Computed values

Within rev-vdW-DF2, one cobalt atom adsorbed on the bare (001) face of β-phase Mo₂N is found to have a distance to the nearest Mo atom (at its lowest site) of 2.46 Å, a height above the clean surface's outermost atom (at its lowest site) of 0.94 Å, a Bader charge (at its lowest site) of -0.36 e and a magnitude of its Hirshfeld spin moment (at its lowest site) of 1.39 μB.

an isolated Cu atom on Mo(110) with a (2×1) O superstructure (1/2 ML, triply coordinated hollow sites) was studied in r²SCAN+rVV10, where its distance to the nearest Mo atom (at its lowest site) equals 2.54 Å, its height above the clean surface's outermost atom (at its lowest site) equals 0.79 Å, its Bader charge (at its lowest site) equals -0.01 e and its magnitude of its Hirshfeld spin moment (at its lowest site) equals 0.00 μB.

a lone copper adatom on a pseudomorphic Mo monolayer film on Ru(0001) was studied in r²SCAN+rVV10 (remark: the added element's arrangement is assumed), where its distance to the nearest Mo atom (at the easiest hop's saddle) equals 2.51 Å, its height above the clean surface's outermost atom (at the easiest hop's saddle) equals 2.04 Å, its Bader charge (at the easiest hop's saddle) equals -0.18 e and its magnitude of its Hirshfeld spin moment (at the easiest hop's saddle) equals 0.00 μB.

Within r²SCAN+rVV10, a single Ru atom adsorbed on a pseudomorphic Mo bilayer on W(110) (remark: the added element's arrangement is assumed) is found to have a distance to the nearest Mo atom (at its lowest site) of 2.36 Å, a height above the clean surface's outermost atom (at its lowest site) of 1.78 Å, a Bader charge (at its lowest site) of -0.62 e and a magnitude of its Hirshfeld spin moment (at its lowest site) of 0.00 μB.

an isolated Rh adatom on Rh(111) with 0.25 ML of Mo substituted into the surface layer was studied in GGA-PBEsol (remark: the added element's arrangement is assumed), where its distance to the nearest Mo atom (at its lowest site) equals 2.27 Å, its height above the clean surface's outermost atom (at its lowest site) equals 1.80 Å, its Bader charge (at its lowest site) equals -0.17 e and its magnitude of its Hirshfeld spin moment (at its lowest site) equals 0.00 μB.